DFT results

* an O vacancy near the interface of amorphous Al2O3 on amorphous SiO2, 2.6 Å into the amorphous Al2O3 from interface 1, total charge 0, reaction: the O vacancy + H2 → 2 H on its cations: HISS (remark: one path at one site in one model; not checked against measurements) IS energy referenced to the separated reactants, neutral site and gas-phase H2 1.01 eV, TS energy referenced to the separated reactants, neutral site and gas-phase H2 1.42 eV, EFS − E(site⁰) − E(H2, gas) -1.21 eV
* an O vacancy near the interface of SiO2 on the polar faces of 4H-SiC (model 3), 5.6 Å into the amorphous SiO2 from interface 1, the Si face, (0001), of 4H-SiC against SiO2, total charge 0, reaction: Si-Si + H2 → Si-H + H-Si: r2SCAN+rVV10 (remark: one path at one site in one model; may include a change elsewhere in the stack; not checked against measurements) IS energy referenced to the separated reactants, neutral site and gas-phase H2 -0.12 eV, TS energy referenced to the separated reactants, neutral site and gas-phase H2 1.83 eV, EFS − E(site⁰) − E(H2, gas) -1.47 eV
* regular Al–O bond near the Al2O3/In-terminated InAs(001) interface, 2.4 Å into the amorphous Al2O3 from interface 1, the upper cation-terminated (001) face of InAs against Al2O3, total charge 0, reaction: among the atoms of Al-O + H2, a step that breaks O-Al, O-Al, Al-O, Al-O, Al-O, Al-O and H-H and forms In-H, Al-O, Al-O, O-Al and O-H: r2SCAN+rVV10 (remark: one path at one site in one model; not checked against measurements) IS energy referenced to the separated reactants, neutral site and gas-phase H2 0.33 eV, EFS − E(site⁰) − E(H2, gas) 0.48 eV
* regular Ga–O bond, near-interface, HfO2 on GaN(0001), 0.0 Å into the GaN from interface 1, the Ga face, (0001), of GaN against HfO2, total charge 0, reaction: among the atoms of Ga-O + H2, a step that breaks O-Hf, O-Hf, Hf-O, Hf-O, Hf-H, Hf-O, O-Hf and H-H and forms O-H, O-Hf, Hf-O, O-Hf, Hf-O, Hf-O, Hf-H and Hf-O: DFT-HSE06 (remark: one path at one site in one model; may include a change elsewhere in the stack; not checked against measurements) IS energy referenced to the separated reactants, neutral site and gas-phase H2 1.06 eV, EFS − E(site⁰) − E(H2, gas) 0.84 eV
* regular Hf–O bond near the HfO2/In-terminated InAs(001) interface, 3.2 Å into the amorphous HfO2 from interface 1, the upper cation-terminated (001) face of InAs against HfO2, total charge 0, reaction: among the atoms of Hf-O + H2, a step that breaks In-O, In-O, O-Hf, O-Hf, Hf-O and H-H and forms In-O, In-H, O-Hf, O-H, O-Hf, Hf-O and Hf-O: DFT-HSE06 (remark: one path at one site in one model; not checked against measurements) IS energy referenced to the separated reactants, neutral site and gas-phase H2 0.43 eV, EFS − E(site⁰) − E(H2, gas) 0.74 eV
* O vacancy near the amorphous SiO2/β-Ga2O3(-201) interface, 5.1 Å into the amorphous SiO2 from interface 1, total charge 0, reaction: Si-Si + H2 → Si-H + H-Si: RPBE (remark: one path at one site in one model; the reactants have a lower arrangement; not checked against measurements) IS energy referenced to the separated reactants, neutral site and gas-phase H2 0.91 eV
* O vacancy near the SiO2/Si0.5Ge0.5(001) interface, Si0.5Ge0.5 coherently strained to Si, 5.7 Å into the amorphous SiO2 from interface 1, total charge 0, reaction: Si-Si + H2 → Si-H + H-Si: HISS (remark: one path at one site in one model; the reactants have a lower arrangement; not checked against measurements) IS energy referenced to the separated reactants, neutral site and gas-phase H2 0.57 eV
* O vacancy close to the SiO2/Si0.25Ge0.75(001) interface, with unstrained Si0.25Ge0.75, 5.4 Å into the amorphous SiO2 from interface 1, total charge 0, reaction: Si-Si + H2 → Si-H + H-Si: r2SCAN+rVV10 (remark: one path at one site in one model; may include a change elsewhere in the stack; not checked against measurements) IS energy referenced to the separated reactants, neutral site and gas-phase H2 0.06 eV, TS energy referenced to the separated reactants, neutral site and gas-phase H2 2.21 eV, EFS − E(site⁰) − E(H2, gas) -0.97 eV